First-principles data

| formula | symmetry | functional | absorption of a small sphere in water (400 to 700 nm) [μm²/μm³] | absorption of a small sphere in water (700 to 1350 nm) [μm²/μm³] |
|---|---|---|---|---|
| Ag1 Y3 Zn8 | R3m, No. 160 | r²SCAN | 17 | 4.3 |
| Al4 Mg1 Pd3 Y2 | P-4m2, No. 115 | r²SCAN | 30 | 4.1 |
| Zn3Cr3O8 | R-3m | r2SCAN+U | 1.4 | 3.2 |
| Ca2 Rh2 Sn1 | Immm, No. 71 | r²SCAN | 19 | 7.0 |
| Si2 Sr3 Zn2 | C2/m, No. 12 | r²SCAN | 18 | 7.8 |
| ordered CuSiAs1.5P0.5 | C2, No. 5 | r²SCAN | 12 | 15 |
| Ag1 Ca4 Zn3 | Pmm2, No. 25 | r²SCAN | 42 | 4.1 |
| Au1 Pd1 Sb2 Sr2 | P-6m2, No. 187 | r2SCAN+rVV10 | 18 | 8.7 |
| In1 Ir3 Sc2 | P-3m1, No. 164 | r²SCAN | 18 | 4.0 |
| La2 Si1 Zn1 | Imm2, No. 44 | r²SCAN | 15 | 4.1 |
| Ni1 Pt2 V1 | Pmmn, No. 59 | r²SCAN | 7.3 | 2.2 |
| Y3Cu2Au4 | C2/m | r²SCAN | 31 | 4.3 |